DFT results

Q: What does AFQMC on cohesion (against r2SCAN) give for Mg2SiO4 in P-3m1?
A: The correction by AFQMC to the cohesive energy is -0.02 eV per atom.

Task: estimate the AFQMC on cohesion (against r2SCAN) result for CdInAsS in R3m, #160.
Answer: correction by AFQMC to the cohesive energy 0.08 eV per atom

Task: estimate the AFQMC on cohesion (against r2SCAN) result for PtSe in P42/mmc.
Answer: correction by AFQMC to the cohesive energy 0.17 eV per atom

Task: estimate the AFQMC on cohesion (against r2SCAN) result for stannite-type CZSiS.
Answer: correction by AFQMC to the cohesive energy 0.02 eV per atom

Q: What does AFQMC on cohesion (against r2SCAN) give for BaCaF4 in Cmc21?
A: The correction by AFQMC to the cohesive energy is -0.10 eV per atom.

Task: estimate the AFQMC on cohesion (against r2SCAN) result for Li<sub>4</sub>ZnN<sub>2</sub> in Immm, #71.
Answer: correction by AFQMC to the cohesive energy 0.01 eV per atom

Task: estimate the AFQMC on cohesion (against r2SCAN) result for Ruddlesden-Popper distrontium titanate.
Answer: correction by AFQMC to the cohesive energy -0.16 eV per atom

Q: What does AFQMC on cohesion (against r2SCAN) give for BaCa<sub>2</sub>Br<sub>6</sub> in P-31m, #162?
A: The correction by AFQMC to the cohesive energy is 0.02 eV per atom.

Task: estimate the AFQMC on cohesion (against r2SCAN) result for barium metastannate in R-3, #148.
Answer: correction by AFQMC to the cohesive energy 0.00 eV per atom

Q: What does AFQMC on cohesion (against r2SCAN) give for potassium chlorite in Cmcm, #63?
A: The correction by AFQMC to the cohesive energy is -0.05 eV per atom.

Task: estimate the AFQMC on cohesion (against r2SCAN) result for Cd<sub>2</sub>OTe in I-42d, #122.
Answer: correction by AFQMC to the cohesive energy 0.02 eV per atom

Task: estimate the AFQMC on cohesion (against r2SCAN) result for SrMg2(PO4)2 in P-3.
Answer: correction by AFQMC to the cohesive energy -0.04 eV per atom